Simulation summary

HSE06+D3(BJ) predicts that tetragonal BNH2 (space group P43212) has an electron effective mass of 1.89 m₀.